Simulation summary

crystal & symmetry & theory & remark & result \\
\hline
Rb₂TlSb & P2₁/m, No. 11 & r2SCAN+rVV10 & - & density of states effective mass for electrons 1.1 m0; CB effective density of states at room temperature 2.8e+19 per cm³; energy separation to the next conduction band 0.27 eV; hole effective mass 1.2 m0; DOS effective mass m*_DOS (holes) 3.4 m0; NV (300 K) 1.5e+20 per cm³ \\
Sr4SiAs4 & P42/nmc & r2SCAN+rVV10 & - & density of states effective mass for electrons 1.1 m0; CB effective density of states at room temperature 2.9e+19 per cm³; energy separation to the next conduction band 0.35 eV; hole effective mass 1.1 m0; DOS effective mass m*_DOS (holes) 2.5 m0; NV (300 K) 9.6e+19 per cm³ \\
Pu₂BrCl₈ & P-1, No. 2 & r2SCAN+rVV10 shifted to the HSE06 gap & - & refractive index at 45° from [001] at a wavelength of 589 nm 1.98; refractive index at 53° from [001] at a wavelength of 589 nm 2.19; refractive index at 589 nm for light polarized at 46° to b 2.87 \\
Y3Ir8Cu & R3m & r²SCAN & - & Y 4d projected DOS at the Fermi level (states/eV per Y atom) 0.22; Ir 5d projected DOS at the Fermi level (states/eV per Ir atom) 1.07; Cu 3d projected DOS at the Fermi level (states/eV per Cu atom) 0.13 \\
Hf₃In₅ & Cmmm, No. 65 & r²SCAN & - & plasma frequency 4.20 eV; Fermi velocity vF (rms) 5.70 ×10⁵ m/s; figure of merit ρ0λ 16.9 ×10⁻¹⁶ Ω m²; minimum plasma energy ħω_p 3.45 eV; max. plasma freq. 4.61 eV; electrical resistivity times electron mean free path (ρ·λ) for transport along the best axis 14.0 ×10⁻¹⁶ Ω m² \\
Ni6Rh2Pt & C2/m & r²SCAN & - & closest Ni–Ni contact distance 2.45 Å; shortest Ni–Rh bond length 2.47 Å; shortest Ni–Pt bond length 2.57 Å \\
Rb₂NaAl₃F₁₂ & P2₁/m, No. 11 & r2SCAN + SOC & - & SOC-induced valence-band spin splitting 0.00 meV; valence-band spin-splitting strength αv 0.00 eV Å; energy separation of the spin-split conduction bands 0.00 meV; spin-splitting coefficient αCB 0.00 eV Å \\
Ba₂B₆O₉(OH)₄ & P2₁, No. 4 & r²SCAN & - & density of states effective mass for electrons 0.61 m0; CB effective density of states at room temperature 1.2e+19 per cm³; energy separation to the next conduction band 0.47 eV; hole effective mass 24 m0; DOS effective mass m*_DOS (holes) 14 m0; NV (300 K) 1.4e+21 per cm³ \\
TlCdPS₄ & P2₁/m, No. 11 & r2SCAN+rVV10 & - & energy above hull (E_hull) 17 meV atom⁻¹; cohesive energy 3.30 eV atom⁻¹; ρ 4.83 g/cm³; formation energy E_f calculated with spin–orbit coupling (SOC) -0.487 eV atom⁻¹ \\
beta-SeO2 & Pmc21 & r2SCAN+rVV10 & - & ratio of bulk to shear moduli (K/G) 1.75; longitudinal elastic wave velocity (vl) 3.52 km/s; transverse sound velocity 2.00 km/s; Debye-averaged speed of sound 2.23 km/s; Debye temperature θD 276 K; κ_min 0.72 W/m·K \\
TiPd₅Al₄ & P4/mmm, No. 123 & r²SCAN & metallic, and in good metals electrons carry most of the heat & ratio of bulk to shear moduli (K/G) 2.91; longitudinal elastic wave velocity (vl) 5.59 km/s; transverse sound velocity 2.71 km/s; Debye-averaged speed of sound 3.05 km/s; Debye temperature θD 372 K; κ_min 1.0 W/m·K \\
C₂H₆KO₁₀P₂V₂ & P-1, No. 2 & HSE & - & computed min. direct gap 3.51 eV \\
Ba₆Zn₆HfS₁₄ & I4/mcm, No. 140 & r2SCAN shifted to the HSE06 gap & - & refractive index at 589 nm (E ⊥ c) 2.39; refractive index along the c axis at 589 nm 2.46 \\
Pd₂AuZn₂ & P4/mbm, No. 127 & r²SCAN & - & shortest Pd–Zn bond length 2.54 Å; shortest Au–Zn bond length 2.77 Å \\
hexagonal Li3Sb & P63/mmc & r²SCAN & - & me* (∥ ab) 0.34 m0; me*[001] 0.24 m0 \\
Zn2Sn2SbAs3 & C2 & r2SCAN+rVV10 & - & compression modulus 60 GPa \\
K2CrCl3F & Immm & r2SCAN+U shifted to the HSE06 gap & - & RI at 589 nm (along a) 1.58; refractive index for 589 nm light polarised parallel to the b-axis 1.78; refractive index along the c axis at 589 nm 1.64 \\
UP₂O₇ & P1, No. 1 & HSE & - & computed min. direct gap 3.45 eV \\
Sc₃Pt₂Au & P4/mmm, No. 123 & r²SCAN & - & unscreened free-carrier plasma energy ħω_p 6.35 eV; minimum unscreened ħω_p over polarizations 5.32 eV; energy of the lowest-lying plasmon 11.85 eV; localised surface plasmon Q factor (−ε1/ε2) for 633 nm light 0.97; αs (opaque sample) 36 %; visible light transmission (VLT) through a 10 nm film 60 % \\
Ti₂NiC & Cmcm, No. 63 & r²SCAN & - & C_abs/V of a small sphere in water (400–700 nm) 12 μm²/μm³; C_abs/V of a small sphere in water (700–1350 nm) 5.2 μm²/μm³ \\
VCrGaN & P-3m1, No. 164 & r²SCAN & - & average Bader charge of V 1.19 e; average Bader charge of Cr 1.06 e; average Bader charge of Ga -0.58 e; average Bader charge of N -1.66 e \\
tetragonal Ruddlesden-Popper Sr3Hf2O7 & I4/mmm & r²SCAN & - & electron effective mass m* 0.54 m0 \\
BaCu(SeO3)2 & P21/c & r²SCAN & - & modulus of rigidity (G) 21.1 GPa; Young's modulus 53.6 GPa; lateral contraction ratio ν 0.27; ρ 4.83 g/cm³; inverse volume compressibility 37.9 GPa; elastic anisotropy index Aᵁ 0.78 \\
CsSbH2Cl8 & P-1 & r2SCAN+rVV10 & - & computed lowest direct bandgap including spin-orbit interaction 2.63 eV \\
Ti₂NbSi₆ & C222, No. 21 & r²SCAN & - & imaginary part of the dielectric constant due to interband transitions at 0.5 eV 41; imaginary part of the dielectric constant due to interband transitions at 0.75 eV 29; imaginary part of the dielectric constant due to interband transitions at 1 eV 23; imaginary part of the dielectric constant due to interband transitions at 1.25 eV 21; imaginary part of the dielectric constant due to interband transitions at 1.5 eV 20; imaginary part of the dielectric constant due to interband transitions at 2 eV 17 \\
Y₃Au₂Al₄ & C2/m, No. 12 & r²SCAN & - & shortest Au–Al bond length 2.60 Å; shortest Y–Al bond length 3.00 Å; shortest Y–Au bond length 3.06 Å \\
LiSrP & P63/mmc & r²SCAN & - & bandgap (r2SCAN, SOC not included) 1.74 eV \\
Y₂IrAuC & P4/mmm, No. 123 & r²SCAN & metallic, and in good metals electrons carry most of the heat & ratio of bulk to shear moduli (K/G) 2.10; longitudinal elastic wave velocity (vl) 4.63 km/s; transverse sound velocity 2.50 km/s; Debye-averaged speed of sound 2.79 km/s; Debye temperature θD 310 K; κ_min 0.75 W/m·K \\
CrCo₅Ir₆ & Immm, No. 71 & r²SCAN & - & density of states at the Fermi level 1.04 per eV per atom \\
PdCu₅ & Cmmm, No. 65 & r²SCAN & - & compression modulus 167 GPa \\
Mn₂CoGa & Imm2, No. 44 & r²SCAN & - & Mn 3d projected DOS at the Fermi level (states/eV per Mn atom) 0.28; Co 3d projected DOS at the Fermi level (states/eV per Co atom) 0.26; Ga 4s projected DOS at the Fermi level (states/eV per Ga atom) 0.018; Ga 4p projected DOS at the Fermi level (states/eV per Ga atom) 0.16 \\
Ni₄Pt₃ & R3, No. 146 & r²SCAN & - & size of the spin moment per nickel atom with spin-orbit interaction included 0.90 μ_B; size of the spin moment per platinum atom with spin-orbit interaction included 0.35 μ_B; total spin magnetic moment with spin-orbit coupling 4.29 μB per formula unit \\